Relaxed structures from a DFT study of Sb on Si's site next to interstitial Cl in Si (Fd-3m)

They can include metastable forms and reference structures, such as a clean host or a free molecule. Learned potentials proposed many of the starting structures, and made any amorphous part.

A periodic cell (ClSbSi255), relaxed in r2SCAN:
257
Lattice="-10.8885 10.8885 10.8885 10.8885 -10.8885 10.8885 10.8885 10.8885 -10.8885" pbc="T T T"
Si 9.529 9.53 -9.526
Si 10.898 8.177 -8.168
Si 8.17 10.889 -8.163
Si 9.542 6.822 -6.807
Si 6.811 9.531 -6.801
Si 5.446 5.456 -5.439
Si 8.177 8.174 -5.44
Si 5.447 10.894 -5.446
Si 9.534 4.089 -4.082
Si 6.814 6.813 -4.084
Si 12.25 6.804 -4.092
Si 4.089 9.534 -4.084
Si 9.536 9.532 -4.075
Si 6.803 12.254 -4.086
Si 4.09 4.153 -4.018
Si 13.601 5.354 -2.817
Si 5.446 2.732 -2.716
Si 8.172 5.45 -2.722
Si 2.723 5.492 -2.679
Si 5.449 8.173 -2.722
Si 10.902 8.171 -2.712
Si 2.728 10.896 -2.727
Si 8.164 10.895 -2.725
Si 5.437 13.622 -2.736
Si 15.024 6.649 -1.522
Si 4.087 1.37 -1.358
Si 14.966 1.359 -1.358
Si 1.368 4.095 -1.351
Si 6.814 4.087 -1.359
Si 12.25 4.079 -1.367
Si 17.715 4.053 -1.378
Si 9.533 6.812 -1.359
Si 1.37 9.535 -1.363
Si 6.81 9.532 -1.363
Si 9.532 12.24 -1.362
Si 4.086 12.257 -1.368
Si 6.798 14.972 -1.373
Si 4.079 17.688 -1.359
Si 9.541 1.364 -1.35
Si 20.405 1.351 -1.348
Si 4.091 6.834 -1.337
Si 13.687 7.97 -0.203
Si 5.448 0.009 0
Si 10.898 0.003 0.006
Si 16.308 0.002 0.026
Si 2.727 2.728 0.003
Si 8.176 2.731 0.002
Si 13.608 2.722 -0.002
Si 19.061 2.707 0.008
Si 0.011 5.445 0.007
Si 5.449 5.449 0.001
Si 16.358 5.403 -0.028
Si 10.902 5.458 0
Si 2.726 8.182 0.011
Si 8.169 8.173 0.002
Si 0.01 10.895 -0.008
Si 5.446 10.894 -0.006
Si 2.724 13.617 -0.008
Si 8.156 13.615 -0.015
Si 0.003 16.335 0
Si 12.29 6.821 1.34
Si 9.529 -1.355 1.358
Si 14.959 -1.362 1.376
Si 4.071 -1.343 1.355
Si 1.369 1.358 1.357
Si 6.811 1.37 1.359
Si 12.252 1.365 1.366
Si 17.691 1.358 1.369
Si -1.329 4.052 1.357
Si 4.089 4.087 1.362
Si 9.535 4.095 1.361
Si 14.981 4.077 1.352
Si 1.37 6.808 1.364
Si 6.81 6.808 1.36
Si -1.343 9.521 1.35
Si 4.09 9.532 1.361
Si 9.524 9.536 1.366
Si 1.368 12.254 1.355
Si 6.806 12.254 1.353
Si -1.354 14.975 1.359
Si 4.083 14.973 1.357
Si 1.363 17.699 1.358
Si 5.42 -2.692 2.719
Si 10.891 -2.716 2.715
Si 16.336 -2.717 2.726
Si 2.722 0.009 2.722
Si 8.17 0.008 2.718
Si 13.61 0.005 2.727
Si 0.019 2.706 2.726
Si 5.446 2.724 2.722
Si 10.889 2.731 2.721
Si 16.336 2.723 2.724
Si -2.671 5.393 2.722
Si 2.728 5.444 2.724
Si 8.163 5.445 2.724
Si 13.617 5.443 2.706
Si 0.01 8.164 2.724
Si 5.446 8.165 2.722
Si 10.892 8.175 2.719
Si -2.693 10.888 2.716
Si 2.724 10.882 2.711
Si 8.16 10.899 2.728
Si 0.007 13.614 2.715
Si 5.444 13.61 2.712
Si 2.723 16.336 2.716
Si -2.701 16.356 2.719
Si 4.078 -4.075 4.076
Si 9.517 -4.065 4.068
Si 14.976 -4.075 4.087
Si 1.364 -1.351 4.083
Si 12.256 -1.36 4.076
Si 6.803 -1.348 4.076
Si -1.36 1.364 4.086
Si 4.086 1.365 4.082
Si 9.529 1.369 4.081
Si 14.974 1.365 4.083
Si -4.084 4.089 4.084
Si 1.372 4.077 4.084
Si 6.803 4.084 4.083
Si 12.253 4.092 4.077
Si -1.34 6.788 4.08
Si 4.086 6.804 4.085
Si 9.529 6.808 4.069
Si -4.032 9.491 4.057
Si 1.367 9.526 4.082
Si 6.806 9.524 4.082
Si 4.089 12.231 4.06
Si -1.344 12.253 4.081
Si 9.495 12.272 4.1
Si -4.046 15.005 4.092
Si 1.365 14.973 4.076
Si 12.043 9.539 4.245
Si 2.72 -2.719 5.439
Si 8.172 -2.709 5.424
Si 13.616 -2.714 5.445
Si 0.001 0.003 5.448
Si 5.448 0.007 5.44
Si 10.906 0.009 5.425
Si -2.722 2.727 5.447
Si 2.726 2.718 5.448
Si 8.166 2.729 5.444
Si 13.614 2.732 5.435
Si 0.013 5.434 5.448
Si 10.892 5.457 5.434
Si -2.696 8.145 5.446
Si 2.724 8.163 5.446
Si 8.154 8.156 5.444
Si 0.007 10.886 5.443
Si 5.444 10.883 5.438
Si -2.708 13.612 5.44
Si 2.721 13.576 5.405
Si 0.002 16.335 5.436
Si 5.437 16.331 5.427
Si 10.872 -5.404 5.453
Si 5.437 5.436 5.45
Si -5.319 10.774 5.548
Si 8.139 13.626 5.454
Si 10.729 10.901 5.589
Si 4.089 14.916 6.745
Si 9.53 -6.803 6.803
Si 6.826 -4.095 6.771
Si 12.257 -4.068 6.811
Si 4.092 -1.365 6.795
Si 9.557 -1.36 6.772
Si 1.364 1.36 6.809
Si 6.804 1.367 6.806
Si 12.26 1.367 6.795
Si -1.356 4.081 6.809
Si 4.078 4.077 6.814
Si 9.533 4.092 6.799
Si 14.967 4.098 6.794
Si -4.084 6.807 6.802
Si 1.364 6.803 6.809
Si 6.797 6.799 6.801
Si 12.251 6.828 6.787
Si -6.818 9.512 6.837
Si -1.354 9.53 6.803
Si 4.082 9.529 6.802
Si 1.365 12.248 6.801
Si 6.794 12.242 6.81
Si -4.047 12.263 6.832
Si 9.416 9.503 6.902
Si 5.469 -2.745 8.121
Si 8.214 0.005 8.114
Si 10.872 -8.152 8.202
Si 8.173 -5.447 8.159
Si 10.9 -2.711 8.162
Si 2.729 -0.01 8.159
Si 0.004 2.717 8.174
Si 5.435 2.716 8.182
Si 10.901 2.731 8.152
Si -2.722 5.446 8.164
Si 2.716 5.438 8.176
Si 8.167 5.447 8.163
Si 13.604 5.459 8.155
Si -5.442 8.157 8.18
Si 0.003 8.171 8.163
Si 5.441 8.169 8.163
Si 10.878 8.165 8.171
Si -8.175 10.907 8.177
Si -2.701 10.89 8.184
Si 2.723 10.887 8.165
Si 8.101 10.889 8.227
Si 0.002 13.607 8.164
Si 5.438 13.598 8.159
Si 6.887 -1.39 9.443
Si 9.552 -4.093 9.512
Si 1.403 -1.376 9.538
Si 4.071 1.341 9.543
Si 9.548 1.363 9.505
Si 1.363 4.071 9.545
Si 6.805 4.085 9.524
Si 12.253 4.092 9.52
Si -1.362 6.815 9.519
Si 4.079 6.813 9.517
Si 9.527 6.802 9.532
Si -4.082 9.534 9.527
Si 1.363 9.529 9.528
Si 12.246 9.525 9.524
Si 6.763 9.524 9.567
Si 5.56 -0.011 10.778
Si 8.2 -2.737 10.869
Si 0.006 0 10.894
Si 2.708 2.703 10.93
Si 8.193 2.729 10.862
Si -5.447 5.445 10.886
Si -0.011 5.454 10.883
Si 5.447 5.463 10.874
Si -8.166 8.171 10.884
Si -2.723 8.175 10.886
Si 2.722 8.168 10.888
Si 8.165 8.169 10.892
Si -10.885 10.886 10.889
Si 4.47 -1.764 11.842
Si 6.893 -4.169 12.215
Si 6.856 1.342 12.21
Si 4.071 4.121 12.229
Si -1.47 4.183 12.221
Si -4.124 6.849 12.242
Si 1.357 6.808 12.242
Si 1.164 1.521 12.256
Si 6.806 6.81 12.252
Cl 2.858 -0.873 12.792
Si 5.57 2.833 13.492
Si 5.567 -2.833 13.588
Si -0.153 2.867 13.616
Si -2.786 5.508 13.606
Si 2.713 5.461 13.624
Si 1.627 0.86 14.465
Si 4.072 -4.06 14.943
Sb 4.095 1.396 15.001
Si -4.095 4.093 14.96
Si 1.313 4.126 14.971
Si 5.434 -5.422 16.32
Si 2.706 -2.675 16.307
Si 2.615 2.863 16.468
Si 1.313 1.366 17.732

A periodic cell (ClSbSi255), relaxed in HSE06:
257
Lattice="-10.8781 10.8781 10.8781 10.8781 -10.8781 10.8781 10.8781 10.8781 -10.8781" pbc="T T T"
Si 9.51 9.526 -9.504
Si 10.883 8.198 -8.135
Si 9.522 6.809 -6.801
Si 14.933 6.801 -6.787
Si 9.469 12.263 -6.771
Si 12.036 9.59 -6.586
Si 10.88 5.446 -5.445
Si 16.307 5.442 -5.434
Si 8.146 8.155 -5.433
Si 8.122 13.619 -5.421
Si 10.711 10.927 -5.274
Si 9.522 4.084 -4.083
Si 14.96 4.075 -4.076
Si 6.791 6.794 -4.077
Si 12.233 6.812 -4.087
Si 6.78 12.231 -4.071
Si 9.416 9.505 -3.984
Si 5.436 2.732 -2.728
Si 10.892 2.733 -2.725
Si 2.723 5.433 -2.713
Si 8.159 5.439 -2.721
Si 13.6 5.45 -2.728
Si 5.433 8.157 -2.715
Si 10.868 8.158 -2.71
Si 8.095 10.882 -2.659
Si 5.427 13.588 -2.723
Si 4.093 17.497 -1.541
Si 4.057 1.386 -1.378
Si 9.538 1.372 -1.372
Si 14.958 1.359 -1.359
Si 1.355 4.076 -1.353
Si 6.799 4.079 -1.36
Si 12.246 4.092 -1.366
Si 17.675 4.077 -1.363
Si 4.077 6.796 -1.357
Si 9.515 6.795 -1.353
Si 1.362 9.517 -1.356
Si 12.235 9.513 -1.355
Si 4.07 12.235 -1.357
Si 6.811 14.932 -1.368
Si 6.759 9.513 -1.321
Si 9.515 12.228 -1.348
Si 2.614 18.767 -0.267
Si 0.017 0.001 0.039
Si 2.712 2.731 0.028
Si 8.177 2.734 -0.005
Si 13.598 2.723 -0.006
Si 19.033 2.718 -0.003
Si 5.442 5.443 -0.001
Si 10.886 5.445 0
Si 2.72 8.158 0.001
Si 8.155 8.158 0.006
Si 0 10.879 -0.001
Si 5.418 10.882 0.021
Si 10.881 10.871 0.006
Si 2.714 13.598 -0.003
Si 8.168 13.584 0.008
Si 4.091 14.951 1.348
Si 6.83 1.383 1.368
Si 12.239 1.36 1.352
Si 17.672 1.361 1.356
Si 1.218 1.523 1.402
Si 4.077 4.096 1.365
Si 9.531 4.086 1.355
Si 14.955 4.08 1.355
Si 1.356 6.801 1.356
Si 6.798 6.798 1.363
Si 12.24 6.802 1.36
Si 4.072 9.516 1.367
Si 9.517 9.516 1.364
Si 1.358 12.24 1.359
Si 6.799 12.235 1.367
Si 1.342 17.664 1.363
Cl 2.896 -1.156 1.942
Si 8.175 -0.01 2.708
Si 13.594 -0.018 2.7
Si 19.024 0.007 2.729
Si 5.432 2.728 2.713
Si 10.878 2.717 2.713
Si 16.311 2.717 2.712
Si 2.713 5.449 2.726
Si 8.157 5.435 2.714
Si 13.595 5.438 2.716
Si 0.003 8.163 2.713
Si 5.438 8.158 2.72
Si 10.878 8.157 2.72
Si -2.718 10.881 2.717
Si 2.727 10.883 2.714
Si 8.159 10.876 2.723
Si -0.001 13.602 2.716
Si 5.444 13.599 2.724
Si -2.716 16.324 2.715
Si 2.726 16.313 2.705
Si -0.121 2.835 2.756
Si 2.279 0.416 3.153
Si 14.957 1.328 4.048
Si 9.537 -4.092 4.091
Si 14.957 -4.077 4.076
Si 6.828 -1.355 4.094
Si 12.239 -1.365 4.079
Si 17.671 -1.364 4.081
Si 9.522 1.356 4.075
Si 1.342 4.108 4.094
Si 6.799 4.076 4.079
Si 12.235 4.074 4.071
Si 17.657 4.088 4.073
Si -1.36 6.807 4.07
Si 4.082 6.801 4.082
Si 9.511 6.795 4.072
Si 14.949 6.801 4.076
Si -4.077 9.522 4.076
Si 1.38 9.519 4.06
Si 6.796 9.518 4.078
Si 12.236 9.517 4.081
Si -1.357 12.242 4.075
Si 4.084 12.24 4.081
Si 9.52 12.234 4.084
Si 6.802 14.949 4.093
Si 1.363 14.962 4.073
Si 4.095 1.443 4.165
Si 2.699 -2.673 5.441
Si 13.598 -2.723 5.441
Si 5.431 -0.012 5.445
Si 10.877 -0.007 5.437
Si 16.31 -0.007 5.437
Si 8.159 2.714 5.434
Si 13.59 2.67 5.39
Si 5.438 5.438 5.44
Si 10.868 5.435 5.427
Si 16.304 5.436 5.431
Si -2.709 8.164 5.425
Si 2.726 8.163 5.437
Si 8.152 8.155 5.432
Si 13.592 8.155 5.438
Si -5.432 10.881 5.437
Si 0.036 10.885 5.403
Si 5.444 10.879 5.442
Si 10.876 10.874 5.442
Si -2.718 13.611 5.428
Si 2.723 13.603 5.435
Si 10.892 -5.445 5.452
Si 8.175 -2.725 5.45
Si 2.696 2.774 5.497
Si -0.01 5.459 5.453
Si 8.158 13.59 5.451
Si 14.955 4.006 6.726
Si -1.302 9.517 6.741
Si 9.522 -6.804 6.804
Si 6.797 -4.078 6.797
Si 12.246 -4.084 6.808
Si 4.073 -1.355 6.816
Si 9.53 -1.367 6.805
Si 14.953 -1.363 6.8
Si 1.337 1.377 6.837
Si 6.799 1.355 6.793
Si 12.235 1.352 6.794
Si -1.366 4.085 6.805
Si 4.078 4.111 6.833
Si 9.516 4.076 6.796
Si -4.067 6.793 6.773
Si 1.367 6.809 6.802
Si 6.799 6.797 6.798
Si 12.227 6.79 6.784
Si -6.785 9.507 6.788
Si 4.084 9.52 6.799
Si 9.51 9.511 6.79
Si 1.367 12.242 6.793
Si 6.805 12.23 6.81
Si -4.072 12.251 6.785
Si 13.564 5.318 8.039
Si -5.415 8.147 8.134
Si 10.868 8.159 8.15
Si -8.149 10.865 8.148
Si -2.618 10.913 8.057
Si 8.158 -5.44 8.157
Si 5.441 -2.72 8.161
Si 10.886 -2.722 8.165
Si 2.711 0.006 8.171
Si 8.157 -0.007 8.154
Si 13.594 -0.003 8.158
Si -0.012 2.738 8.186
Si 5.439 2.717 8.157
Si 10.868 2.707 8.156
Si -2.72 5.443 8.161
Si 8.159 5.438 8.158
Si 2.718 5.458 8.179
Si 0.011 8.165 8.151
Si 5.442 8.159 8.159
Si 2.723 10.881 8.155
Si 8.167 10.872 8.167
Si 5.439 13.594 8.16
Si -3.946 9.543 9.389
Si 9.534 -9.529 9.532
Si 4.08 -4.079 9.516
Si 9.515 -4.076 9.516
Si 6.798 -1.358 9.517
Si 4.081 1.361 9.522
Si 9.511 1.351 9.515
Si 1.366 4.085 9.533
Si 6.799 4.077 9.516
Si 12.225 4.065 9.512
Si -1.336 6.794 9.511
Si 4.084 6.808 9.527
Si 9.519 6.799 9.52
Si 1.365 9.522 9.515
Si 6.803 9.517 9.521
Si 12.234 9.517 9.504
Si -5.252 11.019 10.688
Si 5.437 -5.439 10.876
Si 10.869 -5.434 10.879
Si 2.722 -2.721 10.878
Si 8.156 -2.715 10.877
Si 5.438 -0.002 10.878
Si 2.726 2.718 10.883
Si 8.15 2.71 10.875
Si -5.414 5.415 10.863
Si 0.009 5.435 10.887
Si 5.442 5.439 10.878
Si 10.864 5.428 10.882
Si -2.698 8.148 10.862
Si 2.718 8.159 10.878
Si 8.162 8.161 10.881
Si 0.005 10.882 10.87
Si 5.439 10.875 10.876
Sb -5.937 8.687 11.383
Si 9.444 -6.732 12.232
Si 6.772 -4.053 12.233
Si 4.078 -1.36 12.236
Si 9.518 -1.357 12.235
Si 1.384 1.336 12.239
Si 6.795 1.356 12.237
Si -1.298 4.017 12.238
Si 4.084 4.08 12.24
Si 9.506 4.068 12.233
Si 1.364 6.797 12.242
Si 6.802 6.8 12.236
Si -1.344 9.506 12.225
Si 4.081 9.51 12.228
Si -3.931 6.659 12.252
Si 8.113 -5.397 13.601
Si 5.427 -2.707 13.601
Si 2.731 -0.011 13.602
Si 0.039 2.68 13.605
Si 5.443 2.721 13.598
Si -2.614 5.333 13.631
Si 2.723 5.436 13.6
Si 0.004 8.152 13.602
Si 5.438 8.157 13.593
Si -5.232 7.958 13.714
Si 6.802 4.089 14.95
Si 4.085 1.359 14.958
Si 1.368 4.073 14.961
Si 2.724 2.714 16.32
Si 5.437 5.442 16.311
Si 1.362 1.354 17.678
Si 4.081 4.085 17.668
Si 0.004 2.711 19.042

A periodic cell (ClSbSi255), relaxed in DD-r2SCAN (8.5% exact exchange):
257
Lattice="-10.8755 10.8755 10.8755 10.8755 -10.8755 10.8755 10.8755 10.8755 -10.8755" pbc="T T T"
Si 9.51 9.525 -9.502
Si 10.883 8.196 -8.135
Si 9.522 6.808 -6.8
Si 14.93 6.799 -6.784
Si 9.465 12.262 -6.768
Si 12.041 9.587 -6.589
Si 10.878 5.445 -5.444
Si 16.304 5.44 -5.432
Si 8.145 8.153 -5.432
Si 8.118 13.616 -5.418
Si 10.714 10.924 -5.279
Si 9.52 4.084 -4.082
Si 14.956 4.075 -4.075
Si 6.79 6.793 -4.076
Si 12.231 6.811 -4.085
Si 4.075 9.513 -4.076
Si 6.778 12.228 -4.069
Si 9.418 9.505 -3.987
Si 5.433 2.73 -2.725
Si 10.89 2.732 -2.724
Si 16.313 2.716 -2.717
Si 2.722 5.432 -2.71
Si 8.157 5.438 -2.719
Si 13.597 5.449 -2.727
Si 5.432 8.155 -2.715
Si 10.865 8.157 -2.709
Si 8.096 10.88 -2.66
Si 5.425 13.584 -2.723
Si 4.097 17.492 -1.541
Si 4.055 1.383 -1.372
Si 9.536 1.372 -1.371
Si 14.955 1.359 -1.359
Si 1.355 4.075 -1.351
Si 6.797 4.078 -1.359
Si 12.243 4.091 -1.365
Si 17.67 4.078 -1.363
Si 4.077 6.795 -1.357
Si 9.513 6.794 -1.353
Si 1.362 9.516 -1.355
Si 12.232 9.512 -1.355
Si 4.07 12.232 -1.356
Si 6.812 14.926 -1.368
Si 6.76 9.511 -1.322
Si 9.514 12.225 -1.347
Si 2.614 18.757 -0.273
Si 0.017 0.006 0.041
Si 2.709 2.729 0.033
Si 8.175 2.733 -0.005
Si 13.595 2.723 -0.005
Si 19.028 2.719 -0.003
Si 5.441 5.442 0
Si 10.883 5.444 0
Si 2.72 8.157 0.001
Si 8.153 8.157 0.007
Si 0 10.877 -0.001
Si 5.418 10.88 0.021
Si 10.879 10.869 0.006
Si 2.714 13.595 -0.002
Si 8.167 13.581 0.008
Si 4.091 14.947 1.349
Si 6.828 1.383 1.368
Si 12.237 1.36 1.353
Si 17.668 1.361 1.356
Si 1.208 1.534 1.41
Si 4.076 4.096 1.365
Si 9.529 4.086 1.355
Si 14.951 4.08 1.355
Si 1.356 6.8 1.356
Si 6.797 6.796 1.363
Si 12.238 6.801 1.359
Si -1.359 9.52 1.357
Si 4.072 9.514 1.366
Si 9.516 9.514 1.364
Si 1.358 12.237 1.359
Si 6.798 12.233 1.367
Si 1.344 17.659 1.36
Cl 2.89 -1.099 1.88
Si 10.88 -2.726 2.723
Si 8.174 -0.01 2.708
Si 13.591 -0.018 2.7
Si 19.02 0.008 2.728
Si 5.431 2.728 2.712
Si 10.876 2.717 2.712
Si 16.307 2.717 2.711
Si 2.712 5.449 2.726
Si 8.155 5.434 2.714
Si 13.592 5.437 2.716
Si 0.004 8.162 2.713
Si 5.437 8.157 2.719
Si 10.875 8.155 2.72
Si -2.717 10.879 2.716
Si 2.727 10.881 2.714
Si 8.158 10.873 2.723
Si -0.001 13.599 2.715
Si 5.443 13.595 2.723
Si -2.714 16.321 2.714
Si 2.726 16.31 2.704
Si -0.13 2.844 2.759
Si 2.279 0.421 3.152
Si 14.953 1.329 4.047
Si 9.535 -4.091 4.09
Si 14.955 -4.076 4.076
Si 6.827 -1.354 4.095
Si 12.237 -1.365 4.078
Si 17.667 -1.363 4.08
Si 9.52 1.356 4.075
Si 1.341 4.111 4.095
Si 6.798 4.075 4.078
Si 12.233 4.073 4.07
Si 17.652 4.088 4.072
Si -1.36 6.807 4.069
Si 4.081 6.8 4.081
Si 9.51 6.794 4.071
Si 14.946 6.8 4.075
Si -4.076 9.521 4.075
Si 1.38 9.517 4.06
Si 6.794 9.516 4.077
Si 12.233 9.515 4.08
Si -1.356 12.24 4.074
Si 4.084 12.237 4.08
Si 6.801 14.946 4.091
Si 1.363 14.959 4.072
Si 4.093 1.444 4.164
Si 16.311 -5.435 5.433
Si 2.7 -2.672 5.441
Si 8.174 -2.723 5.45
Si 13.595 -2.723 5.44
Si 5.43 -0.011 5.445
Si 10.875 -0.007 5.436
Si 16.306 -0.007 5.436
Si 8.157 2.714 5.433
Si 13.587 2.67 5.389
Si 5.437 5.437 5.439
Si 10.866 5.434 5.426
Si 16.3 5.435 5.428
Si -2.707 8.163 5.424
Si 2.726 8.162 5.436
Si 8.15 8.153 5.431
Si 13.589 8.154 5.437
Si -5.43 10.879 5.437
Si 0.036 10.883 5.403
Si 5.443 10.877 5.441
Si 10.874 10.872 5.441
Si -2.718 13.607 5.429
Si 2.723 13.6 5.434
Si 8.156 13.587 5.45
Si 10.89 -5.444 5.451
Si 2.695 2.775 5.496
Si -0.011 5.461 5.453
Si 14.952 4.006 6.725
Si -1.302 9.516 6.74
Si 9.52 -6.802 6.803
Si 14.956 -6.792 6.79
Si 6.796 -4.077 6.796
Si 12.243 -4.083 6.808
Si 4.073 -1.353 6.814
Si 9.528 -1.365 6.804
Si 1.337 1.378 6.836
Si 6.798 1.356 6.793
Si 12.232 1.352 6.792
Si -1.365 4.085 6.804
Si 4.077 4.111 6.831
Si 9.514 4.075 6.795
Si -4.064 6.79 6.769
Si 1.368 6.809 6.801
Si 6.797 6.796 6.797
Si 12.224 6.789 6.783
Si -6.784 9.505 6.787
Si 4.084 9.519 6.798
Si 9.507 9.51 6.788
Si -4.072 12.248 6.786
Si 1.367 12.24 6.791
Si 6.804 12.228 6.809
Si 13.562 5.318 8.038
Si -5.411 8.143 8.127
Si 0.012 8.164 8.149
Si 10.865 8.158 8.147
Si -8.148 10.862 8.148
Si -2.619 10.908 8.058
Si 10.88 -8.164 8.163
Si 8.156 -5.438 8.156
Si 5.44 -2.719 8.16
Si 10.883 -2.72 8.163
Si 2.711 0.007 8.169
Si 8.155 -0.006 8.153
Si 13.591 -0.003 8.157
Si -0.012 2.737 8.185
Si 5.438 2.718 8.156
Si 10.866 2.707 8.154
Si -2.718 5.441 8.159
Si 8.157 5.437 8.156
Si 2.718 5.458 8.178
Si 5.441 8.158 8.158
Si 2.723 10.879 8.154
Si 8.165 10.87 8.166
Si -3.945 9.536 9.389
Si 9.531 -9.525 9.53
Si 4.079 -4.077 9.514
Si 9.513 -4.074 9.514
Si 6.796 -1.357 9.515
Si 4.081 1.362 9.52
Si 9.509 1.351 9.513
Si 1.367 4.084 9.531
Si 6.798 4.077 9.515
Si 12.223 4.064 9.509
Si -1.333 6.791 9.509
Si 4.083 6.807 9.526
Si 9.517 6.798 9.518
Si 1.365 9.521 9.513
Si 6.802 9.515 9.519
Si 12.23 9.513 9.502
Si -5.247 11.015 10.686
Si 5.435 -5.436 10.873
Si 10.866 -5.431 10.877
Si 2.722 -2.719 10.876
Si 8.154 -2.714 10.875
Si 5.437 -0.001 10.876
Si 2.726 2.718 10.881
Si 8.149 2.71 10.873
Si -5.41 5.408 10.86
Si 0.011 5.433 10.885
Si 5.441 5.438 10.876
Si 10.861 5.426 10.879
Si -2.691 8.144 10.86
Si 2.718 8.157 10.876
Si 8.161 8.16 10.879
Si 0.005 10.88 10.868
Si 5.438 10.873 10.873
Sb -5.936 8.685 11.387
Si 9.437 -6.725 12.228
Si 6.769 -4.05 12.23
Si 4.076 -1.357 12.234
Si 1.383 1.338 12.236
Si 6.794 1.357 12.235
Si -1.299 4.018 12.236
Si 4.083 4.079 12.238
Si 9.505 4.067 12.23
Si -3.934 6.662 12.247
Si 1.365 6.796 12.24
Si 6.801 6.799 12.233
Si -1.342 9.505 12.223
Si 4.08 9.508 12.226
Si 8.108 -5.392 13.598
Si 5.424 -2.705 13.598
Si 2.729 -0.009 13.599
Si 0.038 2.681 13.602
Si 5.442 2.721 13.596
Si -2.616 5.335 13.626
Si 2.723 5.435 13.597
Si 5.437 8.155 13.591
Si -5.232 7.959 13.716
Si 6.801 4.089 14.947
Si -1.357 1.356 14.959
Si 4.084 1.36 14.955
Si 1.368 4.072 14.958
Si 2.724 2.714 16.317
Si 1.362 1.354 17.675
